crystal; space group; case; method; remark; result
V-Ir-In compound V2Ir3In; P4/mmm; -; r²SCAN; -; lowest optical phonon at the zone centre (negative if imaginary) 60.98 cm⁻¹
Y-Ni-Ag compound Y3Ni2Ag; P4/mmm; -; GGA-PBEsol; -; volume 20.0 Å³/atom
lanthanum zirconium nickel germanide LaZrNi2Ge2; P-3m1; -; DFT-LDA; -; density of states within about 0.2 eV of the Fermi level 0.580 states/eV per atom
Zr4Ge2CN; P-3m1; -; WC; -; calculated band gap 0.00 eV
Ca2MgPAs; Cmc21; -; PET-OMat-S (machine-learned potential); -; volume 24.8 Å³/atom
Ge9C; R3m; under uniaxial strain of +1.6% in the [0001] direction; GFN1-xTB (tight binding); -; "density of states within about 0.2 eV of the Fermi level 0.120 states/eV per atom; energy relative to the unstrained cell 1.933 meV/atom; uniaxial stress, positive in tension 1.811 GPa"
lithium rubidium sulfide LiRbS; P42/mmc; -; HSE; -; calculated smallest direct gap 2.955 eV
LiSi2As3; Imm2; at the lattice parameters of LiSi2P3; HSE; -; calculated band gap 0.40 eV
Ge3SSe2; C2/c; -; HSE; -; volume 21.4 Å³/atom
lithium silver bismuth chloride LiAg2BiCl6; R3; -; HSE; -; calculated smallest direct gap 4.409 eV
MgGa2SiN4; I-42m; +1.5% biaxial strain parallel to (001); r²SCAN; -; "lowest optical phonon at the zone centre (negative if imaginary) 211.7 cm⁻¹; mean lattice thermal conductivity at 300 K 73.78 W/(m K); lattice thermal conductivity across the c axis at 300 K 76.15 W/(m K); lattice thermal conductivity along the c axis at 300 K 69.04 W/(m K); mean lattice thermal conductivity at 300 K with a single isotope of each element 78.51 W/(m K)"
Ca3BeN2O; P4/mmm; -; GGA-PBEsol; without LO-TO splitting; highest zone-center phonon frequency 1227 cm-1
BeCd4SSe4; R3m; -; GGA-PBEsol; without LO-TO splitting; highest zone-center phonon frequency 522 cm-1
beryllium cadmium selenide BeCdSe2; Cm; at 1.5 GPa; HSE; -; calculated smallest direct gap 2.534 eV
zirconium nitride Zr2N; P42/mnm; -; OFR2; -; density of states within about 0.2 eV of the Fermi level 0.472 states/eV per atom
magnesium lanthanum cadmium phosphide Mg2LaCdP3; P63/mmc; at the lattice parameters of Mg2LaZnP3; r²SCAN; -; lowest optical phonon at the zone centre (negative if imaginary) -39.39 cm⁻¹
Pb4SnS4Se; R-3m; -; MACE-MPA-0 (machine-learned potential); -; volume 27.4 Å³/atom
RbLiCl2; P4/nmm; -; r2SCAN+D3(BJ); doubtful; hole mass (harmonic mean over directions) 1.058 m_e
BaZnOSe; P63mc; -; MACE-MPA-0+D3(BJ) (machine-learned potential); -; "elastic constant C44 26.96 GPa; Poisson's ratio (Hill average) 0.315; longitudinal speed of sound in a polycrystal 3.995 km/s; transverse speed of sound in a polycrystal 2.078 km/s; elastic Debye temperature 243.4 K"
Hf-Au-In-Ga compound Hf4Au4InGa3; P-43m; at 3 GPa; r²SCAN; -; lowest optical phonon at the zone centre (negative if imaginary) 84.25 cm⁻¹
Cu2CdSiSe2Te2; C2; -; DFT-LDA; -; calculated smallest direct gap 0.211 eV
strontium tin selenide SrSnSe2; R-3m; -; PET-OMAD-S (machine-learned potential); without LO-TO splitting; highest zone-center phonon frequency 149 cm-1
Fe8Co2GaSn; I4/mmm; -; HSEsol; -; calculated band gap 0.00 eV
Cd3ZnS3Te; P3m1; +3% biaxial strain in the (0001) plane, other dimensions held; Stillinger-Weber (force field); -; lowest optical phonon at the zone centre (negative if imaginary) 44.42 cm⁻¹